When PtSnS2Se2 [C2/m] (uniaxially strained by +1.6% along [001], zero transverse strain) is calculated with HSE06+D3(BJ), the calculated energy gap is 0.88 eV. We ran GGA-PBEsol on yttrium scandium indium nitride (YSc2InN4) [P4mm] and found that its calculated energy gap is 0.33 eV. When Ga7As4Sb3 [R3m] (at a pressure of 8 GPa) is calculated with r²SCAN, the calculated energy gap is 0.22 eV. We ran HSE on Ga5As3Sb2 [R3m] and found that its calculated energy gap is 0.22 eV. Experiment gives GaAs0.6Sb0.4 (alloy, F-43m) a band gap of 0.95 eV (298 K, E0 transition; flash-evaporated films and bulk samples, optical measurement).